Calculated properties

| Crystal | Case | Method | Remark | log10 of the forward rate constant in s⁻¹ at 200 °C | log10 of the forward rate constant in s⁻¹ at 300 °C | log10 of the forward rate constant in s⁻¹ at 400 °C | log10(k_rev/s⁻¹) at 300 °C, per site at unit coverages | log10 of the probability of reaction per surface impingement from the gas at 300 °C |
|---|---|---|---|---|---|---|---|---|
| conversion of Ir(acac)3 adsorbed on Ir(111) to surface-bound Ir(CH3C(O)CC(CH3)O)(acac)2 plus one hydrogen adatom | acac: acetylacetonate | harmonic transition-state theory on optB88-vdW//rev-vdW-DF2 | the same calculation in rev-vdW-DF2 missed its lab check on barriers | 8.8 | 9.6 | 10.2 | 0.6 | 0.0 |